DFT results

* B2C2Mg (Cmce, no. 64): r²SCAN second-order elastic constant C44 42.2 GPa, second-order elastic constant C55 36.3 GPa, second-order elastic constant C66 243 GPa